DFT results

* CdNbO3 (I4122): r2SCAN meta-GGA magnetic moment per atom 0.00 μB/atom